DFT results

crystal	symmetry	method	longest distance from C to its first shell of neighbours [Å]
orthorhombic Nb2CN	Imm2	GGA-PBE	2.271